First-principles data

harmonic transition-state theory on RPBE//rev-vdW-DF2 run on H loss from adsorbed CH₃OH to give CH₃O* and H* on Mo(110) after preadsorption of 2.3 C5H5 per nm², simulation cell of 1.75 nm² in the surface plane (remark: the barrier may be too high, as the path starts above the reactants' lowest state) finished: log10 of the reverse rate coefficient in s⁻¹ per surface site at 300 °C, for unit coverages of the reacting species = -1.2
harmonic transition-state theory on rev-vdW-DF2 run on elementary step RuH(PF₂)₂(PF₃)* + * → Ru(PF₂)₂(PF₃)* + H* on Ru(0001) (remark: this method missed its lab check on barriers; a ligand is bound by another atom than usual) finished: log10 of the reverse rate coefficient in s⁻¹ per surface site at 300 °C, for unit coverages of the reacting species = 9.9